CaRhSi3 (I4mm) (on the lattice of CaRhGe3) was studied in BEEF-vdW, where its density of states N(E) averaged over approximately E$_F$ ± 0.2 eV equals 0.421 states/eV per atom.
Within HSE06, Sc$_4$SbS$_4$ (I4/m) is found to have a density of states N(E) averaged over approximately E$_F$ ± 0.2 eV of 0.246 states/eV per atom.
Within HSE06, Ba$_2$Cu$_3$Ga (Pmm2) is found to have a density of states N(E) averaged over approximately E$_F$ ± 0.2 eV of 0.540 states/eV per atom, a polycrystalline shear modulus in the Voigt-Reuss-Hill approximation of 13.76 GPa, a Young's modulus (Voigt–Reuss–Hill average) of 36.37 GPa, an isotropic Poisson ratio (VRH) of 0.322, a polycrystalline P-wave velocity of 3.061 km s⁻¹ and an isotropic aggregate V$_S$ of 1.569 km s⁻¹.
Within HISS, CrSnO$_2$ (P6$_3$/mmc) (biaxially strained by +1.5% in the (11$\bar{2}$0) plane, cell otherwise fixed) is found to have a density of states N(E) averaged over approximately E$_F$ ± 0.2 eV of 0.079 states/eV per atom, a spin polarisation in the vicinity of the Fermi level of -1.17 %, a maximum local spin moment of 2.674 μB, an E$_{strain}$ of 6.607 meV/atom and a mean in-plane stress (negative in compression) of 5.474 GPa.
Ti2InN (R-3m) was studied in r2SCAN, where its density of states N(E) averaged over approximately E$_F$ ± 0.2 eV equals 0.586 states/eV per atom, its Fermi velocity averaged over the Fermi surface equals 2.633 10⁵ m/s, its direction-averaged ω$_p$ equals 3.353 eV, its ab-plane unscreened plasma frequency equals 3.225 eV, its ħω_p,c equals 3.595 eV and its ρ × λ parallel to the c axis equals 13.91 10⁻¹⁶ Ω m².
ScPt$_2$Ga (P6$_3$/mmc) was studied in r2SCAN, where its density of states N(E) averaged over approximately E$_F$ ± 0.2 eV equals 0.551 states/eV per atom.
Within WC, MnCoPtAl (F$\bar{4}$3m) is found to have a density of states N(E) averaged over approximately E$_F$ ± 0.2 eV of 0.220 states/eV per atom, a Fermi velocity averaged over the Fermi surface of 7.308 10⁵ m/s, a spin polarisation in the vicinity of the Fermi level of 89.25 % and a maximum local spin moment of 3.323 μB.
PtGe$_2$ (Fm$\bar{3}$m) was studied in HSE12s+SOC, where its density of states N(E) averaged over approximately E$_F$ ± 0.2 eV equals 0.288 states/eV per atom and its Fermi velocity averaged over the Fermi surface equals 8.243 10⁵ m/s.
Within r2SCAN, Ta5Nb (Cmmm) is found to have a density of states N(E) averaged over approximately E$_F$ ± 0.2 eV of 1.301 states/eV per atom.
Within r2SCAN+SOC, HfTiCN (I4$_1$md) is found to have a density of states N(E) averaged over approximately E$_F$ ± 0.2 eV of 0.289 states/eV per atom.
PdNb$_2$Te$_6$ (C2/m) was studied in HSE06, where its density of states N(E) averaged over approximately E$_F$ ± 0.2 eV equals 0.215 states/eV per atom.
BaCaGa (P4/nmm) was studied in r2SCAN, where its density of states N(E) averaged over approximately E$_F$ ± 0.2 eV equals 0.635 states/eV per atom, its direction-averaged ω$_p$ equals 3.353 eV, its ab-plane unscreened plasma frequency equals 3.974 eV, its ħω_p,c equals 1.463 eV, its mean ρ$_0$ × λ over crystal directions equals 22.58 10⁻¹⁶ Ω m² and its ρλ figure of merit for basal-plane transport equals 16.91 10⁻¹⁶ Ω m².